WCrSi2C4 in P3m1 by HISS -> density of states within about 0.2 eV of the Fermi level 0.160 states/eV per atom, spin polarisation near the Fermi level 63.25 %, largest spin moment on one atom 2.484 μB
Ga4P3Bi in R3m by DFT-PBEsol -> energy of formation -0.20 eV per atom
Fe4PtNi in Cmmm by DFT-r2SCAN -> lowest optical phonon at the zone centre (negative if imaginary) 126.5 cm⁻¹
ordered In0.25Ga0.75P0.75Sb0.25 in P3m1 by AM05 -> volume 23.5 Å³ per atom
TiGe in Cmcm, at the lattice parameters of ZrGe by TM -> density of states within about 0.2 eV of the Fermi level 0.648 states/eV per atom, mean Fermi velocity 2.452 10⁵ m/s
Al4BAs3Sb2 in R3m, at 1 GPa by PET-OMat-S (machine-learned potential) (remark: without LO-TO splitting) -> top optical phonon 601 cm⁻¹
NbWSSe3 in P3m1 by HSE06+D3(BJ) -> lowest optical phonon at the zone centre (negative if imaginary) 30.38 cm⁻¹
BaSrMgMoO6 in F-43m, at a pressure of 5 GPa by DFT-PBEsol (remark: without LO-TO splitting) -> top optical phonon 832 cm⁻¹
Nb3B2 in P4/mbm by DFT-PBEsol -> density of states within about 0.2 eV of the Fermi level 0.291 states/eV per atom
KHO in Cmc2_1 by DFT-r2SCAN (remark: without LO-TO splitting) -> top optical phonon 3580 cm⁻¹
LiTlS in P3m1 by SCAN+rVV10 -> volume 23.1 Å³ per atom
Ti6Cd2Cu in Fmmm by DFT-PBEsol -> transverse speed of sound in a polycrystal 2.541 km/s, elastic Debye temperature 332.2 K